Formula & Space group & Method & Result \\
\hline
CdZnS$_{2}$ & Cm, monoclinic & DFT (r2SCAN) & C$_{46}$ 8.1 GPa \\
SrCaCrNbO6 & Pc & r2SCAN+U and HSE06 & C$_{44}$ 102 GPa; C$_{55}$ 97.0 GPa; C$_{66}$ 106 GPa; C$_{15}$ -1.5 GPa; C$_{25}$ -2.3 GPa; C$_{35}$ 5.3 GPa \\